DFT results

DFT-r2SCAN predicts that the (100) surface of Ca3Ga3Al2 (Cmcm) (ending in Ca3Ga3Al2 over Ca3Ga3Al2) has an E$_{surf}$ of 1.00 J m-2. DFT-r2SCAN gives a (001)-oriented SCBO surface (I$\bar{4}$2m, No. 121) (terminated by half a plane of Sr over CuO) an E$_{surf}$ of 0.56 J m-2.